Simulation summary

compound & symmetry & method & result \\
\hline
MoH & P4$_2$/mmc & GGA-PBEsol & mass density 8.710 g/cm^3; average nearest-neighbour interatomic distance 1.818 Å; a-axis length 2.934 Å; c lattice constant 4.295 Å; mean Mo-site bond distance (CN = 4) 1.818 Å \\
PbSi2N4 & Imma & GGA-PBEsol & mass density 7.207 g/cm^3; average nearest-neighbour interatomic distance 1.885 Å; a-axis length 5.943 Å; cell length b 5.951 Å; c lattice constant 8.323 Å; mean Pb-site bond distance (CN = 6) 2.192 Å \\